1. Sr2Ga2GeO7 (P-421m): r2SCAN+rVV10 bulk elastic modulus 99 GPa
2. LiCa8Mn15Sb16 (Cm): r2SCAN+rVV10 bulk elastic modulus 47 GPa
3. orthorhombic TiNb$_{3}$C$_{4}$ (No. 65): r2SCAN bulk elastic modulus 301 GPa
4. monoclinic VIn$_{31}$Sn$_{16}$Se$_{16}$ (No. 3): r2SCAN+rVV10 bulk elastic modulus 43 GPa
5. cubic LiMg$_{6}$GaO$_{8}$ (No. 225): r2SCAN bulk elastic modulus 162 GPa
6. GdNiZn (P-62m): r2SCAN bulk elastic modulus 91 GPa
7. tetragonal TlCu$_{4}$Se$_{3}$ (No. 123): r2SCAN+rVV10 bulk elastic modulus 56 GPa
8. cubic Ti$_{6}$ZnSb (No. 200): r2SCAN bulk elastic modulus 112 GPa
9. Ti6CN2 (C2/m): r2SCAN bulk elastic modulus 169 GPa
10. CuBe2AlTe4 (I-42m): r2SCAN+rVV10 bulk elastic modulus 60 GPa
11. orthorhombic Ba$_{2}$Ag$_{4}$Cd$_{5}$ (No. 69): r2SCAN bulk elastic modulus 47 GPa
12. rhombohedral YBi$_{3}$Ru$_{4}$O$_{14}$ (No. 166): r2SCAN bulk elastic modulus 192 GPa
13. Eu3PbO (Pm-3m): r2SCAN bulk elastic modulus 53 GPa
14. rhombohedral Mn$_{3}$Co$_{2}$ (No. 166): r2SCAN bulk elastic modulus 123 GPa
15. GdSeI (Pmmn): r2SCAN bulk elastic modulus 14 GPa
16. rhombohedral Li$_{2}$Ga$_{3}$SbO$_{8}$ (No. 166): r2SCAN bulk elastic modulus 137 GPa